## Ga-doped 3C-SiC (F-43m, 7.6×10²⁰ cm⁻³, 1.56% of C sites substituted), regularly spaced neutral dopants, constrained to the pristine r2SCAN cell, no SO coupling
LAK on r2SCAN geometries results
remark: not checked against measurements
computed mean energy of the lowest majority-spin impurity band in the gap (above the valence band edge): 0.75 eV
computed bottom of the lowest majority-spin impurity band in the gap (above the valence band edge): 0.58 eV
computed top of the lowest majority-spin impurity band in the gap (above the valence band edge): 1.18 eV
occupied fraction of the lowest majority-spin defect band in the energy gap: 100 %
share on Ga of the lowest majority-spin impurity band in the gap: 31 %
share on Ga's neighbors of the lowest majority-spin impurity band in the gap: 26 %